1. Ca3TeO6 (R-3): PBEsol density ρ 4.32 g/cm^3
2. triclinic Cu16Ga15MoSe24S8 (No. 1): r2SCAN density ρ 5.33 g/cm^3, decomposition energy ΔE_d (compound minus competing phases) 40 meV per atom, cohesive energy (E_coh) 3.61 eV/atom
3. rhombohedral HfMoC2 (No. 160): r2SCAN density ρ 10.86 g/cm^3, decomposition energy ΔE_d (compound minus competing phases) 103 meV per atom, cohesive energy (E_coh) 7.33 eV/atom, DOS at the Fermi level 0.02 per eV per atom
4. triclinic NiAsO3 (No. 1): r2SCAN density ρ 5.09 g/cm^3, decomposition energy ΔE_d (compound minus competing phases) 54 meV per atom, cohesive energy (E_coh) 4.46 eV/atom
5. trigonal LaSnO (No. 164): HSE06 density ρ 6.39 g/cm^3, decomposition energy ΔE_d (compound minus competing phases) 238 meV per atom
6. rhombohedral Gd2Zn17 (No. 166): r2SCAN density ρ 8.00 g/cm^3, decomposition energy ΔE_d (compound minus competing phases) -19 meV per atom, cohesive energy (E_coh) 2.01 eV/atom, DOS at the Fermi level 0.22 per eV per atom
7. monoclinic Mo3N2 (No. 12): r2SCAN density ρ 9.38 g/cm^3, decomposition energy ΔE_d (compound minus competing phases) 39 meV per atom, cohesive energy (E_coh) 5.69 eV/atom, DOS at the Fermi level 0.22 per eV per atom
8. tetragonal BaPd2Zn2 (No. 139): r²SCAN+rVV10 density ρ 7.68 g/cm^3, decomposition energy ΔE_d (compound minus competing phases) 64 meV per atom, cohesive energy (E_coh) 3.40 eV/atom, DOS at the Fermi level 0.34 per eV per atom
9. tetragonal Ag16Al7B8AsO32 (No. 82): HSE06 density ρ 6.03 g/cm^3, decomposition energy ΔE_d (compound minus competing phases) 136 meV per atom
10. monoclinic N2S3O (No. 9): r²SCAN+rVV10 density ρ 2.14 g/cm^3, decomposition energy ΔE_d (compound minus competing phases) 386 meV per atom, cohesive energy (E_coh) 3.51 eV/atom
11. cubic Mn2Fe21B6 (No. 225): r2SCAN density ρ 7.35 g/cm^3, decomposition energy ΔE_d (compound minus competing phases) 52 meV per atom, cohesive energy (E_coh) 5.00 eV/atom, DOS at the Fermi level 0.69 per eV per atom
12. hexagonal Ta16C8SbAs7 (No. 187): PBEsol density ρ 13.36 g/cm^3, decomposition energy ΔE_d (compound minus competing phases) 30 meV per atom, DOS at the Fermi level 0.35 per eV per atom